Relaxed structures from a DFT study of these cases:
- N on Si's site with added H near the interface of pseudomorphic Si0.75Ge0.25 on Si(001)
- N on Si's site near the interface of pseudomorphic Si0.75Ge0.25 on Si(001)

They can include metastable forms and reference structures, such as a clean host or a free molecule. Learned potentials proposed many of the starting structures, and made any amorphous part.

A periodic cell (Ge30HNSi209), relaxed in r2SCAN:
241
Lattice="12.174 0 0 0 12.174 0 0 0 32.9198" pbc="T T T"
Si 7.888 0.594 0.703
Si 11.526 1.85 0.704
Si 3.014 3.026 0.724
Si 6.654 4.279 0.702
Ge 10.305 5.468 0.718
Si 1.803 6.665 0.709
Si 5.45 7.919 0.727
Ge 9.092 9.119 0.747
Ge 0.586 10.308 0.713
Si 4.243 11.561 0.73
Ge 12.124 0.026 2.114
Si 3.628 1.21 2.098
Ge 7.273 2.435 2.1
Si 10.918 3.63 2.111
Si 2.382 4.842 2.078
Si 6.078 6.094 2.077
Si 1.191 8.455 2.098
Si 4.83 9.734 2.104
Si 8.44 10.974 2.108
Si 9.71 7.278 2.153
Si 0.553 4.276 3.446
Si 2.997 9.104 3.447
Si 1.816 0.601 3.466
Si 5.438 1.79 3.487
Si 9.118 3.021 3.502
Ge 4.23 5.475 3.466
Si 7.87 6.67 3.487
Si 11.551 7.882 3.485
Si 6.643 10.358 3.486
Ge 10.239 11.585 3.553
Ge 1.144 2.436 4.843
Si 3.589 7.311 4.848
Si 7.27 8.511 4.8
Si 10.944 9.703 4.833
Si 2.411 10.935 4.784
Ge 4.825 3.602 4.92
Ge 8.476 4.822 4.93
Si 12.155 6.067 4.867
Si 6.039 12.173 4.879
Si 9.617 1.266 4.974
Si 1.814 6.656 6.238
Ge 5.457 7.895 6.213
Ge 9.112 9.077 6.205
Ge 0.593 10.351 6.22
Si 4.167 11.598 6.157
Si 11.492 1.819 6.274
Si 2.956 2.987 6.264
Si 10.358 5.459 6.269
Si 7.763 0.687 6.358
Si 6.639 4.184 6.383
Si 3.581 1.173 7.543
Si 12.131 0.01 7.633
Si 10.958 3.65 7.646
Si 2.441 4.831 7.614
Si 6.079 6.074 7.628
Si 9.718 7.259 7.627
Si 1.208 8.486 7.579
Ge 4.848 9.814 7.578
Ge 8.526 10.98 7.61
Si 7.202 2.441 7.919
H 5.093 1.742 8.704
Si 1.813 0.594 8.921
Si 0.63 4.25 9.006
Si 4.321 5.322 8.973
Si 7.895 6.705 8.983
Ge 11.562 7.916 9.004
Ge 3.023 9.093 8.995
Si 6.666 10.473 8.964
Si 10.353 11.58 9.024
Si 9.152 3.072 9.056
N 5.936 2.08 9.314
Si 1.318 2.421 10.324
Si 5.128 3.495 10.303
Si 2.397 10.979 10.332
Ge 6.2 0.231 10.358
Si 9.801 1.242 10.385
Si 8.541 4.917 10.382
Si 0.063 6.077 10.377
Ge 3.706 7.189 10.388
Ge 7.301 8.601 10.366
Si 10.973 9.775 10.405
Ge 11.67 1.809 11.747
Si 3.184 3 11.651
Ge 4.25 11.663 11.682
Si 8.031 0.694 11.814
Si 6.773 4.28 11.773
Ge 10.378 5.541 11.752
Si 1.851 6.663 11.778
Si 5.518 7.886 11.771
Si 9.154 9.185 11.768
Si 0.643 10.348 11.755
Si 3.642 1.253 13.145
Si 2.536 4.828 13.07
Si 6.127 6.087 13.149
Si 9.727 7.366 13.139
Si 1.275 8.526 13.104
Ge 4.917 9.762 13.114
Si 8.554 10.99 13.148
Si 7.382 2.491 13.164
Ge 11.003 3.668 13.168
Si 0.049 12.136 13.159
Si 1.859 0.583 14.515
Ge 5.511 1.844 14.519
Si 0.721 4.251 14.476
Si 4.296 5.484 14.502
Si 7.941 6.715 14.52
Ge 11.591 7.963 14.499
Si 3.058 9.142 14.509
Si 6.751 10.375 14.529
Si 10.385 11.572 14.51
Si 9.155 3.093 14.559
Ge 9.755 1.228 15.915
Ge 1.261 2.428 15.909
Si 4.902 3.695 15.91
Si 8.55 4.909 15.91
Ge 0.069 6.072 15.888
Si 3.69 7.317 15.867
Si 7.335 8.538 15.886
Si 10.975 9.783 15.914
Si 2.462 10.952 15.891
Si 6.111 12.163 15.914
Si 5.506 7.927 17.246
Si 7.906 0.603 17.296
Si 11.591 1.839 17.311
Si 3.105 3.065 17.29
Si 6.726 4.285 17.27
Si 10.373 5.478 17.276
Si 1.895 6.721 17.278
Si 9.153 9.142 17.263
Si 0.634 10.371 17.267
Si 4.278 11.565 17.264
Si 0.025 0.007 18.649
Si 3.682 1.222 18.635
Si 7.318 2.449 18.636
Si 2.468 4.886 18.642
Si 6.107 6.106 18.629
Si 9.768 7.315 18.627
Si 1.243 8.539 18.629
Si 4.887 9.741 18.627
Si 8.535 10.954 18.644
Si 10.972 3.665 18.652
Si 1.851 0.621 20.002
Si 5.498 1.833 20.005
Si 9.142 3.049 20.005
Si 0.631 4.278 19.999
Si 4.287 5.492 20.004
Si 7.935 6.708 19.991
Si 11.588 7.924 19.992
Si 3.062 9.142 19.998
Si 6.707 10.347 20.001
Si 10.364 11.569 20.001
Si 6.1 0.002 21.363
Si 9.749 1.22 21.363
Si 1.231 2.446 21.36
Si 4.882 3.659 21.365
Si 8.529 4.878 21.36
Si 0.013 6.098 21.362
Si 3.663 7.314 21.363
Si 7.316 8.524 21.363
Si 10.969 9.743 21.362
Si 2.451 10.965 21.364
Si 7.923 0.609 22.727
Si 11.575 1.833 22.721
Si 3.052 3.053 22.726
Si 6.705 4.266 22.727
Si 10.356 5.485 22.721
Si 1.835 6.705 22.726
Si 5.487 7.917 22.726
Si 9.14 9.134 22.725
Si 0.619 10.355 22.723
Si 4.272 11.572 22.727
Si 0.003 0.005 24.086
Si 3.654 1.223 24.087
Si 7.307 2.435 24.087
Si 10.958 3.656 24.086
Si 2.435 4.875 24.088
Si 6.087 6.089 24.089
Si 9.741 7.306 24.088
Si 1.219 8.528 24.088
Si 4.873 9.742 24.088
Si 8.525 10.957 24.09
Si 5.478 1.828 25.449
Si 9.13 3.043 25.449
Si 3.043 9.136 25.449
Si 1.825 0.614 25.45
Si 0.607 4.264 25.451
Si 4.259 5.481 25.45
Si 7.913 6.696 25.45
Si 11.564 7.916 25.45
Si 6.696 10.349 25.451
Si 10.349 11.568 25.451
Si 6.077 -0.001 26.812
Si 9.732 1.216 26.815
Si 1.209 2.437 26.815
Si 4.861 3.651 26.811
Si 8.512 4.865 26.812
Si 12.165 6.088 26.815
Si 3.643 7.306 26.81
Si 7.298 8.52 26.813
Si 10.95 9.74 26.814
Si 2.428 10.959 26.813
Si 7.899 0.606 28.174
Si 11.556 1.824 28.178
Si 3.035 3.045 28.176
Si 6.682 4.258 28.174
Si 10.335 5.473 28.174
Si 1.817 6.698 28.175
Si 5.466 7.912 28.171
Si 9.121 9.131 28.176
Si 0.602 10.347 28.176
Si 4.249 11.567 28.179
Si 3.634 1.218 29.543
Si 7.28 2.428 29.537
Si 10.938 3.646 29.541
Si 2.42 4.87 29.537
Si 6.062 6.083 29.532
Si 9.718 7.296 29.533
Si 1.205 8.521 29.541
Si 4.854 9.734 29.536
Si 8.503 10.955 29.54
Si 12.16 12.169 29.541
Si 1.807 0.606 30.907
Si 5.456 1.824 30.911
Si 9.103 3.035 30.897
Si 0.594 4.254 30.897
Si 4.239 5.478 30.907
Si 7.882 6.695 30.89
Si 11.544 7.901 30.89
Si 3.033 9.125 30.906
Si 6.674 10.345 30.902
Si 10.329 11.563 30.899
Si 8.464 4.861 32.242
Si 10.921 9.721 32.24
Si 9.712 1.212 32.267
Si 1.193 2.431 32.27
Si 4.832 3.649 32.274
Si 12.164 6.081 32.252
Si 3.63 7.3 32.28
Si 7.254 8.509 32.259
Si 2.44 10.958 32.263
Si 6.061 12.166 32.271

A periodic cell (Ge30HNSi209), relaxed in r2SCAN:
241
Lattice="12.174 0 0 0 12.174 0 0 0 32.9198" pbc="T T T"
Si 7.891 0.627 0.705
Si 11.541 1.872 0.727
Si 3.019 3.056 0.732
Si 6.661 4.309 0.702
Ge 10.319 5.489 0.74
Si 1.808 6.73 0.729
Si 5.444 7.966 0.715
Ge 9.101 9.18 0.721
Ge 0.585 10.349 0.742
Si 4.244 11.594 0.736
Si 6.082 6.145 2.048
Si 3.631 1.239 2.112
Ge 7.281 2.467 2.105
Si 10.929 3.641 2.145
Si 2.371 4.885 2.065
Si 9.738 7.354 2.109
Si 4.836 9.774 2.114
Si 8.446 11.015 2.114
Ge 12.127 0.059 2.167
Si 1.224 8.527 2.152
Ge 4.212 5.555 3.419
Si 7.892 6.772 3.409
Si 1.837 0.639 3.513
Si 5.445 1.822 3.492
Si 9.115 3.04 3.53
Si 0.573 4.303 3.475
Si 11.558 7.923 3.485
Si 3.033 9.213 3.526
Si 6.647 10.398 3.488
Ge 10.214 11.631 3.595
Ge 4.801 3.68 4.841
Ge 8.504 4.953 4.813
Si 7.285 8.553 4.792
Si 10.968 9.74 4.839
Si 6.063 0.034 4.894
Ge 1.152 2.46 4.894
Si 12.131 6.094 4.872
Si 3.59 7.36 4.853
Si 2.489 11.063 4.93
Si 9.569 1.293 5.06
Si 6.627 4.409 6.152
Si 1.778 6.725 6.214
Ge 5.461 7.952 6.204
Ge 9.154 9.048 6.193
Ge 0.612 10.398 6.243
Si 11.483 1.83 6.305
Si 2.982 3.116 6.274
Si 10.334 5.44 6.267
Si 4.294 11.765 6.349
Si 7.709 0.631 6.468
H 7.101 3.249 6.965
Si 2.323 4.915 7.606
Si 6.031 6.113 7.617
Si 9.713 7.228 7.628
Si 1.202 8.526 7.59
Ge 4.917 9.84 7.636
Ge 8.596 10.905 7.631
Si 0.055 0.064 7.661
Si 10.768 3.584 7.675
Si 3.812 1.514 7.756
Si 6.793 1.674 8.528
N 5.131 2.349 8.678
Si 4.194 5.465 8.939
Si 1.928 0.693 8.99
Si 0.501 4.234 8.99
Si 7.901 6.577 8.969
Ge 11.556 7.901 9.004
Ge 3.022 9.156 8.991
Si 6.81 10.217 9.028
Si 10.432 11.564 9.042
Si 8.901 2.871 9.086
Si 4.835 3.505 10.049
Ge 6.407 12.154 10.289
Si 9.786 1.162 10.433
Si 1.234 2.456 10.359
Si 8.468 4.777 10.358
Si 0.011 6.056 10.379
Ge 3.656 7.269 10.399
Ge 7.36 8.392 10.411
Si 10.994 9.745 10.418
Si 2.438 11.018 10.351
Si 3.107 3.019 11.643
Si 6.615 4.119 11.614
Ge 4.358 11.637 11.627
Ge 10.315 5.466 11.724
Ge 11.632 1.774 11.773
Si 1.813 6.652 11.772
Si 5.508 7.824 11.787
Si 9.181 9.113 11.787
Si 0.667 10.338 11.755
Si 8.063 0.532 11.872
Si 3.66 1.226 13.076
Si 7.333 2.404 13.086
Si 2.498 4.824 13.078
Si 6.072 5.954 13.083
Si 9.72 7.288 13.139
Si 1.266 8.507 13.107
Ge 4.934 9.733 13.105
Ge 10.97 3.634 13.174
Si 8.589 10.886 13.212
Si 0.049 12.103 13.168
Si 1.885 0.55 14.479
Ge 5.495 1.803 14.499
Si 9.095 3.046 14.511
Si 0.692 4.225 14.475
Si 4.273 5.439 14.502
Si 7.895 6.633 14.471
Ge 11.582 7.916 14.497
Si 3.068 9.108 14.498
Si 6.749 10.316 14.55
Si 10.408 11.513 14.54
Ge 9.733 1.196 15.889
Ge 1.264 2.39 15.883
Si 4.889 3.65 15.902
Si 8.525 4.857 15.887
Ge 0.062 6.038 15.896
Si 3.688 7.283 15.862
Si 7.316 8.46 15.872
Si 10.982 9.728 15.932
Si 2.466 10.921 15.875
Si 6.101 12.127 15.903
Si 9.137 9.091 17.25
Si 7.895 0.573 17.285
Si 11.58 1.81 17.281
Si 3.094 3.031 17.283
Si 6.71 4.251 17.262
Si 10.352 5.442 17.259
Si 1.893 6.691 17.276
Si 5.497 7.887 17.251
Si 0.643 10.334 17.265
Si 4.273 11.534 17.259
Si 3.674 1.192 18.63
Si 7.31 2.419 18.629
Si 10.967 3.634 18.635
Si 2.465 4.856 18.638
Si 6.099 6.071 18.631
Si 9.758 7.278 18.621
Si 1.249 8.51 18.631
Si 4.884 9.712 18.623
Si 8.524 10.917 18.626
Si 0.016 12.155 18.63
Si 1.839 0.6 19.992
Si 5.49 1.811 20
Si 9.137 3.026 19.994
Si 0.622 4.257 19.989
Si 4.28 5.466 20.006
Si 7.927 6.683 19.99
Si 11.583 7.9 19.983
Si 3.063 9.12 20
Si 6.702 10.326 19.996
Si 10.355 11.543 19.984
Si 9.744 1.198 21.352
Si 1.226 2.429 21.353
Si 4.879 3.639 21.365
Si 8.528 4.857 21.356
Si 0.01 6.08 21.356
Si 3.664 7.295 21.365
Si 7.313 8.505 21.361
Si 10.965 9.724 21.352
Si 2.446 10.949 21.358
Si 6.097 12.158 21.359
Si 7.919 0.599 22.722
Si 11.568 1.821 22.714
Si 3.046 3.041 22.723
Si 6.703 4.254 22.725
Si 10.353 5.475 22.718
Si 1.831 6.694 22.723
Si 5.486 7.906 22.727
Si 9.137 9.124 22.721
Si 0.613 10.344 22.718
Si 4.266 11.563 22.723
Si 3.652 1.216 24.086
Si 7.308 2.428 24.086
Si 10.957 3.649 24.081
Si 2.435 4.868 24.086
Si 6.089 6.081 24.09
Si 9.74 7.3 24.086
Si 1.217 8.521 24.085
Si 4.872 9.736 24.086
Si 8.525 10.951 24.088
Si 0 12.172 24.081
Si 1.822 0.614 25.447
Si 5.476 1.829 25.448
Si 9.13 3.046 25.448
Si 0.605 4.266 25.448
Si 11.562 7.917 25.45
Si 3.041 9.136 25.448
Si 6.693 10.351 25.45
Si 10.347 11.572 25.45
Si 4.258 5.481 25.451
Si 7.912 6.698 25.452
Si 6.079 0.005 26.813
Si 9.736 1.226 26.816
Si 1.212 2.443 26.812
Si 4.864 3.655 26.813
Si 8.516 4.871 26.815
Si 12.166 6.093 26.815
Si 3.644 7.31 26.811
Si 7.297 8.527 26.815
Si 10.95 9.746 26.813
Si 2.427 10.964 26.811
Si 7.901 0.622 28.174
Si 11.56 1.845 28.18
Si 3.035 3.056 28.178
Si 6.685 4.27 28.179
Si 10.337 5.487 28.179
Si 1.817 6.709 28.177
Si 5.465 7.924 28.175
Si 9.12 9.146 28.177
Si 0.6 10.361 28.175
Si 4.247 11.58 28.177
Si 12.167 0.017 29.537
Si 3.637 1.232 29.545
Si 7.289 2.444 29.544
Si 2.424 4.885 29.541
Si 6.067 6.098 29.539
Si 9.719 7.317 29.537
Si 1.203 8.537 29.541
Si 4.851 9.753 29.536
Si 8.508 10.976 29.54
Si 10.948 3.669 29.552
Si 1.81 0.629 30.912
Si 5.459 1.846 30.912
Si 9.113 3.058 30.906
Si 0.603 4.285 30.915
Si 4.241 5.5 30.912
Si 7.887 6.719 30.899
Si 11.543 7.928 30.896
Si 3.026 9.153 30.908
Si 6.672 10.374 30.896
Si 10.337 11.598 30.896
Si 10.937 9.765 32.236
Si 6.064 0.019 32.275
Si 9.726 1.238 32.28
Si 1.199 2.454 32.281
Si 4.838 3.672 32.278
Si 8.478 4.886 32.252
Si 12.172 6.121 32.271
Si 3.628 7.33 32.277
Si 7.256 8.546 32.253
Si 2.437 10.986 32.276

A periodic cell (Ge30HNSi209), relaxed in r2SCAN:
241
Lattice="12.174 0 0 0 12.174 0 0 0 32.9198" pbc="T T T"
Si 7.923 0.57 0.694
Si 11.57 1.832 0.71
Si 3.044 3.007 0.716
Si 6.691 4.259 0.697
Ge 10.363 5.443 0.739
Si 1.836 6.659 0.715
Si 5.478 7.892 0.704
Ge 9.133 9.089 0.728
Ge 0.637 10.286 0.705
Si 4.274 11.539 0.72
Ge 0.024 0.005 2.103
Si 3.666 1.19 2.087
Ge 7.323 2.415 2.09
Si 10.992 3.603 2.143
Si 2.409 4.821 2.067
Si 6.115 6.079 2.061
Si 1.239 8.451 2.116
Si 4.86 9.7 2.08
Si 8.491 10.941 2.084
Si 9.753 7.263 2.154
Ge 4.251 5.472 3.43
Si 6.688 10.29 3.435
Si 1.876 0.591 3.487
Si 5.481 1.764 3.463
Si 9.17 2.998 3.497
Si 0.639 4.234 3.505
Si 7.908 6.643 3.475
Si 11.597 7.857 3.491
Si 3.051 9.105 3.473
Ge 10.316 11.535 3.503
Si 3.609 7.28 4.843
Si 7.302 8.47 4.799
Si 10.999 9.683 4.834
Si 2.482 10.949 4.829
Si 6.118 12.112 4.796
Si 9.746 1.215 4.902
Ge 1.266 2.396 4.942
Ge 4.869 3.605 4.863
Ge 8.503 4.799 4.922
Si 0.008 6.04 4.882
Si 7.902 0.563 6.192
Si 1.832 6.641 6.246
Ge 5.486 7.806 6.201
Ge 9.161 9.03 6.19
Ge 0.643 10.351 6.234
Si 4.315 11.552 6.174
Si 11.549 1.805 6.294
Si 6.649 4.14 6.34
Si 10.372 5.424 6.27
Si 3.128 2.999 6.364
Si 3.955 1.163 7.647
Si 7.106 2.203 7.645
Si 9.721 7.217 7.628
Si 1.223 8.479 7.59
Ge 4.899 9.72 7.57
Ge 8.614 10.938 7.587
Si 0.112 0.045 7.655
Si 10.869 3.6 7.661
Si 2.428 4.84 7.662
Si 6.045 5.991 7.659
N 5.611 1.452 8.54
Si 6.744 10.329 8.925
Si 2 0.685 8.992
Si 8.966 2.968 8.998
Si 0.563 4.244 9.006
Si 7.884 6.636 8.972
Ge 11.555 7.909 9.002
Ge 3.011 9.162 9.001
Si 10.44 11.591 9.015
Si 4.234 5.437 9.063
H 5.341 2.251 9.229
Ge 6.097 0.068 10.176
Si 9.743 1.22 10.355
Si 1.286 2.474 10.368
Si 8.437 4.833 10.366
Si 0.014 6.073 10.387
Ge 3.643 7.296 10.411
Ge 7.306 8.511 10.372
Si 10.957 9.767 10.402
Si 2.373 11.008 10.361
Si 4.838 3.705 10.493
Si 7.898 0.702 11.698
Ge 11.6 1.822 11.728
Ge 10.293 5.515 11.719
Ge 4.221 11.68 11.683
Si 3.022 3.142 11.804
Si 6.642 4.337 11.795
Si 1.793 6.697 11.795
Si 5.483 7.911 11.79
Si 9.126 9.186 11.762
Si 0.6 10.368 11.761
Si 3.596 1.297 13.132
Si 7.299 2.503 13.105
Si 9.683 7.359 13.127
Si 1.228 8.553 13.115
Ge 4.891 9.791 13.129
Si 8.474 11.02 13.091
Si 12.17 12.162 13.149
Ge 10.95 3.681 13.168
Si 2.409 4.915 13.191
Si 6.094 6.132 13.193
Si 1.819 0.599 14.502
Ge 5.466 1.861 14.513
Si 9.08 3.093 14.519
Si 0.614 4.3 14.543
Si 4.251 5.521 14.533
Si 7.904 6.754 14.545
Ge 11.539 7.974 14.496
Si 3.022 9.161 14.514
Si 6.72 10.4 14.534
Si 10.313 11.597 14.475
Si 6.073 0.014 15.913
Ge 9.705 1.248 15.897
Ge 1.219 2.444 15.906
Si 4.863 3.712 15.912
Si 8.503 4.914 15.895
Ge 12.163 6.112 15.938
Si 3.653 7.347 15.89
Si 7.308 8.573 15.905
Si 10.915 9.808 15.891
Si 2.42 10.973 15.888
Si 0.585 10.385 17.25
Si 7.87 0.621 17.296
Si 11.548 1.848 17.3
Si 3.067 3.077 17.288
Si 6.69 4.299 17.269
Si 10.304 5.493 17.296
Si 1.853 6.741 17.289
Si 5.476 7.953 17.258
Si 9.121 9.169 17.277
Si 4.242 11.581 17.261
Si 12.163 0.019 18.642
Si 3.653 1.236 18.634
Si 7.29 2.466 18.637
Si 2.437 4.899 18.642
Si 6.079 6.123 18.629
Si 9.721 7.334 18.64
Si 1.204 8.561 18.629
Si 4.857 9.764 18.634
Si 10.94 3.674 18.65
Si 8.507 10.979 18.652
Si 1.823 0.628 19.995
Si 5.473 1.844 20.003
Si 9.117 3.057 20.007
Si 0.604 4.284 19.997
Si 4.262 5.502 20.002
Si 7.9 6.722 20.003
Si 11.558 7.932 19.993
Si 3.032 9.157 19.997
Si 6.682 10.363 20.005
Si 10.34 11.581 20.006
Si 6.082 0.017 21.366
Si 9.732 1.231 21.368
Si 1.212 2.453 21.357
Si 4.865 3.67 21.363
Si 8.512 4.888 21.36
Si 12.168 6.106 21.36
Si 3.642 7.325 21.36
Si 7.291 8.539 21.37
Si 10.949 9.751 21.363
Si 2.43 10.977 21.364
Si 7.91 0.614 22.729
Si 11.563 1.838 22.722
Si 3.039 3.055 22.722
Si 6.692 4.27 22.726
Si 10.343 5.489 22.72
Si 1.821 6.707 22.724
Si 5.468 7.924 22.728
Si 9.124 9.139 22.727
Si 0.604 10.358 22.723
Si 4.257 11.578 22.727
Si 12.17 0.008 24.086
Si 3.648 1.228 24.086
Si 7.302 2.441 24.087
Si 10.953 3.661 24.085
Si 2.43 4.878 24.085
Si 6.081 6.094 24.087
Si 9.735 7.309 24.086
Si 1.213 8.531 24.087
Si 4.865 9.749 24.089
Si 8.519 10.962 24.092
Si 1.824 0.611 25.448
Si 5.477 1.826 25.448
Si 9.13 3.043 25.448
Si 0.606 4.263 25.448
Si 4.258 5.477 25.447
Si 7.912 6.694 25.448
Si 11.563 7.914 25.448
Si 3.041 9.133 25.449
Si 6.693 10.347 25.451
Si 10.348 11.567 25.451
Si 9.739 1.217 26.815
Si 1.215 2.434 26.811
Si 4.868 3.649 26.809
Si 8.519 4.864 26.811
Si 12.172 6.086 26.812
Si 3.652 7.302 26.808
Si 7.306 8.518 26.811
Si 10.957 9.738 26.812
Si 2.434 10.957 26.81
Si 6.084 12.172 26.812
Si 7.912 0.6 28.174
Si 11.568 1.819 28.177
Si 3.046 3.034 28.171
Si 6.695 4.248 28.173
Si 10.347 5.466 28.172
Si 1.83 6.688 28.17
Si 5.482 7.9 28.168
Si 9.132 9.124 28.174
Si 0.612 10.34 28.172
Si 4.26 11.557 28.175
Si 3.653 1.209 29.539
Si 7.302 2.421 29.539
Si 10.959 3.643 29.542
Si 2.438 4.86 29.531
Si 6.086 6.071 29.534
Si 9.738 7.29 29.53
Si 1.225 8.512 29.533
Si 4.875 9.723 29.528
Si 8.524 10.949 29.538
Si 0.005 12.162 29.535
Si 1.829 0.592 30.901
Si 5.478 1.809 30.906
Si 9.131 3.022 30.9
Si 0.62 4.247 30.898
Si 4.261 5.459 30.899
Si 7.913 6.675 30.892
Si 11.571 7.89 30.884
Si 3.058 9.106 30.895
Si 6.697 10.331 30.895
Si 10.355 11.552 30.898
Si 7.285 8.493 32.248
Si 10.96 9.709 32.235
Si 2.476 10.94 32.247
Si 9.749 1.2 32.27
Si 1.222 2.418 32.263
Si 4.863 3.633 32.27
Si 8.51 4.845 32.254
Si 0.023 6.078 32.255
Si 3.655 7.278 32.268
Si 6.091 12.151 32.265
